According to r2SCAN meta-GGA, Cd2MgZn3S6 [Pm] (remark: doubtful: it includes the strain energy of another functional's geometry) has an energy of mixing from CdZn2S3 and CdMg2S3 in the R3m structure of 4.901 meV/atom.
At the r2SCAN meta-GGA level, CdMgZnS3 [Pm] (remark: doubtful: it includes the strain energy of another functional's geometry) shows an energy of mixing from CdZn2S3 and CdMg2S3 in the R3m structure of 5.292 meV/atom.